AlGaN2 in P3m1 by rev-vdW-DF2 -> volume 10.5 Å³/atom
MoNbN<sub>2</sub> in P-3m1, +1% uniaxial strain along [0001] by GGA-PBE -> volume 10.5 Å³/atom
Mn<sub>2</sub>Ca<sub>3</sub>O<sub>7</sub> in Cmcm, -3.6% biaxial strain in the (001) plane by DFT-LDA -> magnetic moment 0.50 μB/atom
FeCo in Cmmm, -1% biaxial strain in the (001) plane by EAM (force field) -> energy relative to the unstrained cell 2.622 meV/atom, mean in-plane stress, positive in tension -3.811 GPa
Sn in Ia-3 by GGA-PBEsol -> lattice constant a 7.950 Å, density 6.278 g/cm³, mean distance to the nearest neighbour 2.849 Å, shortest distance from Sn to its first shell of neighbours 2.849 Å, longest distance from Sn to its first shell of neighbours 2.852 Å [experiment: Sn (white tin, I41/amd): density 7.29 g/cm³ (288 K)]
SiO2 in C2/c, -3% uniaxial strain along [010] by GGA-PBEsol -> longest distance from O to its first shell of neighbours 1.625 Å, mean transverse strain -0.876 %
Ga<sub>3</sub>PtY in I-4m2 by LAK (remark: doubtful: it includes the strain energy of another functional's geometry) -> formation energy -0.74 eV/atom
SnTaTe<sub>4</sub>, 2D slab, +3% biaxial strain in its plane by GGA-PBE -> lowest optical phonon at the zone centre (negative if imaginary) -52.81 cm⁻¹
L12 FePt<sub>3</sub> by PW91 (remark: not the ground state; without LO-TO splitting) -> highest zone-center phonon 169 cm-1
W<sub>2</sub>SSe<sub>3</sub>, 2D slab, +0.8% uniaxial strain in its plane, at right angles to a shortest lattice vector by HSE06@PBE -> calculated band gap 2.01 eV
cubic Cs2RbAsBr6 in Fm-3m, +0.5% biaxial strain parallel to (001) by PET-OMat-S (machine-learned potential) -> volume 42.4 Å³/atom
Co<sub>2</sub>IrTi in P4/mmm by MACE-MPA-0 (machine-learned potential) -> volume 12.7 Å³/atom